Q: What does PBEsol on HSE06 geometries give for the Mg(Al)-Mg(Al) associate in 2H-AlN (charge -1, spin 1/2, about Cs symmetry, nucleus: Al with 4 N at 1.86 to 1.89 Å, 1.86 Å from the atom with the most spin, mean of 2 alike)?
A: The ²⁷Al nuclear quadrupole coupling constant (NQCC) is 2.97 MHz and the Voronoi atomic spin population ρ is 0.000 electrons.

Task: estimate the DD-PBE0 on HSE06 geometries result for the N(O)-V(Al) associate in theta-Al₂O₃ (charge +1, spin 1/2, on the Al site with 4 O at a mean 1.77 Å and the O site with 3 Al at a mean 1.83 Å, about C1 symmetry, nucleus: Al with 6 O at 1.83 to 2.07 Å, 3.12 Å from the atom with the most spin).
Answer: ²⁷Al nuclear quadrupole coupling constant (NQCC) 8.01 MHz and Voronoi atomic spin population ρ 0.010 electrons